Simulation summary

With PET-MAD-S 1.6 (machine-learned potential), we obtain for NaS (space group Pm-3m) an energy relative to the P-62m phase of 418.8 meV per atom.
With r2SCAN+D3(BJ), we obtain for BaI2 (space group P-3m1) an energy relative to the P-62m phase of 86.97 meV per atom.
Calculations on NaO (space group Pm-3m) with MACE-MPA-0 (machine-learned potential) yield an energy relative to the P-62m phase of 371.7 meV per atom.
With rSCAN, we obtain for ORb (space group P63/mmc) (remark: doubtful: it includes the strain energy of another functional's geometry) an energy relative to the P-62m phase of 34.56 meV per atom.